When a (010) slab of Sn₃Ge₅Si₂O₂₀ (P2, #3) is calculated with r²SCAN, the surface energy per unit area is 1.34 J m-2.
When a (131) slab of Hf₅MoN₆ (C2/m, #12) is calculated with r²SCAN, the surface energy per unit area is 1.53 J m-2.
We ran r²SCAN on the (101) surface of LiZnGeTaN4 (I-4) and found that its surface energy per unit area is 1.48 J m-2.
When a (331) slab of LiSr₆Mg₂₃ (Fm3̄m, #225) is calculated with r²SCAN, the surface energy per unit area is 0.66 J m-2.